With r2SCAN with semicore states, we obtain for an O atom (bonded to 2 Ga and 1 Zn at 1.86 to 1.96 Å) in In-Ga-Zn oxide (amorphous, 1:4:1 metal atomic ratio) (melt-quench model no. 1, without defects) (remark: such values missed their lab check; a learned potential made the glass) a C_Q(¹⁷O) of 6.19 MHz.
With r²SCAN, we obtain for an O atom (bonded to 1 In and 2 Ga; 3.96 Å from the defect) at interstitial H (charge -1; as a hydroxyl; nearest metals Ga at 2.3 Å, Ga at 2.4 Å, Ga at 3.0 Å, Ga at 3.0 Å and Ga at 3.1 Å) in reduced-density amorphous InGaZnO4 (ρ = 5.53 g cm⁻³) (remark: such values missed their lab check; a learned potential made the glass; metals trap two of the electrons, and in HSE06 such forms are almost never as stable as charge +1; includes a lasting rearrangement of the glass) a C_Q(¹⁷O) of 5.77 MHz and an electric field gradient asymmetry parameter of 0.48.
With r2SCAN with semicore states, we obtain for an O atom (bonded to 4 In at 2.15 to 2.37 Å) in amorphous In2O3 (defect-free, quenched sample 2) (remark: such values missed their lab check; a learned potential made the glass) a C_Q(¹⁷O) of -1.33 MHz.
With r2SCAN with semicore states, we obtain for an O atom (bonded to 1 In and 3 Ga at 1.91 to 2.25 Å) in amorphous In-Ga-Zn oxide (In:Ga:Zn = 4:2:3) (defect-free, quenched sample 6) (remark: such values missed their lab check; a learned potential made the glass) a C_Q(¹⁷O) of 2.51 MHz.
With HSE06 on r2SCAN geometries, we obtain for an O atom (bonded to 2 In and 1 Ga; 3.64 Å from the defect) at an O vacancy holding one H (charge -1; as H on metal; the missing O was bonded to 3 In and 1 Ga; nearest metals Ga at 1.7 Å, In at 1.8 Å, In at 2.5 Å, Ga at 3.6 Å and Ga at 3.7 Å) in amorphous In-Ga oxide (In:Ga = 1:1) (remark: such values missed their lab check; a learned potential made the glass; metals trap two of the electrons, and in HSE06 such forms are almost never as stable as charge +1) a C_Q(¹⁷O) of 5.40 MHz.
With HSE06 on r2SCAN geometries, we obtain for an O atom (bonded to 2 Ga and 1 Zn at 1.87 to 2.03 Å) in In-Ga-Zn oxide (amorphous, 1:2:1 metal atomic ratio) (melt-quench model no. 3, without defects) (remark: such values missed their lab check; a learned potential made the glass) a C_Q(¹⁷O) of 4.83 MHz.